First-principles data

hexagonal lanthanum sesquioxide (space group P-3m1, No. 164), Co_La, charge +1, spin 5/2, about C3v symmetry, nucleus: La with 7 O at 2.36 to 2.67 Å, 3.99 Å from the atom with the most spin, mean of 6 alike by PBEsol on HSE06 geometries (remark: hardly checked against measurements for such a metal; the isotropic part lacks core polarization) → isotropic part of the ¹³⁹La hyperfine tensor 4.34 MHz, ¹³⁹La dipolar hyperfine term A_dip (A∥ = A_iso + 2A_dip) 1.07 MHz